Simulation summary

* isolated neutral As–Mo diatomic system, lowest electronic state found, head-on collision, by centre-of-mass energy: scalar-relativistic PBE0 (remark: not checked against measurements) distance of closest approach (at 1000 eV) 0.621 Å, distance of closest approach (at 3000 eV) 0.4465 Å
* gaseous Ru(acac)(CO)⁺, singlet, cation of: (acetylacetonato)(carbonyl)ruthenium: r²SCAN-D4//ωB97X-D3(BJ) electronic energy of the triplet relative to the singlet 0.21 eV
* AlN, C–vacancy complex (C_N–Vac_N), charge +3, spin 1/2, about Cs symmetry, nucleus: N with 4 Al at 1.81 to 1.92 Å, 3.05 Å from the atom with the most spin, mean of 2 alike: DD-PBE0 on HSE06 geometries isotropic ¹⁴N hyperfine coupling a 0.77 MHz, axial ¹⁴N hyperfine coupling b (A∥ = a + 2b) 0.84 MHz, quadrupole coupling eQVzz/h of ¹⁴N -0.39 MHz, net spin on the atom (in its Voronoi cell) 0.012 electrons
* amorphous 4:2:3 indium-gallium-zinc oxide, O atom (bonded to 2 In, 1 Ga and 1 Zn; 3.20 Å from the defect) at interstitial H (charge -1; as a hydroxyl; nearest metals Zn at 2.3 Å, Zn at 2.5 Å, Zn at 2.7 Å, In at 2.7 Å and In at 2.8 Å): r2SCAN (remark: not checked against measurements; a learned potential made the glass; it may ionize in a larger cell; metals trap two of the electrons, and in HSE06 such forms are almost never as stable as charge +1; without the cell's charged background, about 0.2 eV higher per unit of positive charge; with the core hole its sign may differ) initial-state O 1s binding-energy shift (relative to its element's mean in the defect-free film) -0.16 eV, initial-state O 1s binding-energy shift (relative to the same atom without the defect) 0.22 eV
* α-cristobalite SiO2(101) with 4.9 single silanols per nm², band of the O-H stretch of OH bonded to Hf and Zr (one mode per cell) at the reacting site after the step Hf-O-H* + ZrCl4 → Hf-O-ZrCl3* + HCl (earlier: HfCl4 binds at O-H and loses Cl as HCl, then H2O replaces the grafted group's Cl with OH, releasing HCl (three times)), 1.6 nm² cell: r²SCAN+rVV10 (remark: the product may have lower forms) mean length of the stretching bonds 0.963 Å, Cartesian force constant between the bond's two atoms (along the bond) 49.4 eV/Å²
* the gas-phase dissociation ScMe3⁻ → ScMe2 + CH3⁻: ωB97M-V//ωB97X-D3(BJ) (remark: not checked against measurements) dissociation energy at 0 K 3.41 eV
* SiH4* dissociation into SiH3* and H* on the Si-terminated (112) surface of tetragonal MoSi2 with 12.1 preadsorbed O atoms per nm², 1.24 nm² cell: harmonic transition-state theory on r²SCAN+rVV10//rev-vdW-DF2 (remark: the same calculation in rev-vdW-DF2 missed its lab check on clean surfaces' barriers; the surface itself rearranges; the layer has a lower arrangement that the search missed; the barrier may be too high, as the path starts above the reactants' lowest state; the layer rearranges into a higher form than its reference, and a lower one may exist; may include a further rebuilding of the surface) log10 of the forward rate constant in s⁻¹ (200 °C) 3.2, log10 of the forward rate constant in s⁻¹ (300 °C) 4.7, log10 of the forward rate constant in s⁻¹ (400 °C) 5.9, log10 of the backward rate constant in s⁻¹ (300 °C, per site at unit coverages) 1.7
* rutile SnO2 (space group P42/mnm), H on O's site, in the growth that favours it most, with chemical potentials relative to the elements of -0.71 eV for H and -2.81 eV for O: r²SCAN with HSE06 band edges + a hydrogenic model with r²SCAN's band mass (remark: not checked against measurements) formation energy with Fermi level at valence band top (charge 0) 1.98 eV
* orthorhombic HfAl (space group Cmcm, no. 63), stoichiometric crystal: r²SCAN + transition-state theory with r²SCAN vibrations (remark: this method missed its lab check on diffusion in compounds; a lower path may exist) Arrhenius activation energy at 300 °C of the net-transport (not tracer) diffusivity of whole formula units (along b) 5.26 eV, log10 of the net-transport (not tracer) diffusivity of whole formula units in cm²/s at 100 °C (along b) -70.7, log10 of the net-transport (not tracer) diffusivity of whole formula units in cm²/s at 300 °C (along b) -45.9, log10 of the net-transport (not tracer) diffusivity of whole formula units in cm²/s at 400 °C (along b) -39.0, prefactor of the net-transport (not tracer) diffusivity of whole formula units (along b) 3 cm²/s, activation volume of the net-transport (not tracer) diffusivity of whole formula units (along b) 0.94 atomic volumes
* TiN(100) (clean surface), reaction [C6H6N]* + Mo(C6H6)2 → [C6H6N]Mo(C6H6)* + C6H6 at a full inhibitor layer of aniline (bound by aniline → C6H6N* + ½ H2; 4.5 per nm²), less one molecule per cell,, 1.78 nm² cell, gas at 10 Pa: transition-state theory on rev-vdW-DF2//r²SCAN+rVV10 (remark: not checked against measurements; an unconfirmed saddle; other bonds change too; with estimated vibrations) log10 of the rate constant of the reaction from the adsorbed state in s⁻¹ (250 °C) -5.3
* bare α-Al2O3(0001), surface O atom (bonded to 5 Al; 2.2 Å below the adsorbate-free surface's top heavy atom) beside reacted ZnEt2 (split into C2H5Zn (on O) and C2H5 (on Al)), coverage 0.73 per nm²: r²SCAN on r²SCAN+rVV10 geometries (remark: other products may be lower) Bader charge of O (ground state) -1.70 e, Bader charge of O (with the core hole, counting its charge) -0.99 e
* amorphous indium-gallium oxide (3:1 In:Ga), O atom (bonded to 4 In; 3.44 Å from the defect) at an O vacancy (charge +2; the missing O was bonded to 3 In; nearest metals In at 2.3 Å, In at 2.5 Å, In at 2.6 Å, In at 2.6 Å and Ga at 3.5 Å): HSE06 on r²SCAN geometries (remark: such values missed their lab check; a learned potential made the glass) quadrupole coupling C_Q of ¹⁷O 2.02 MHz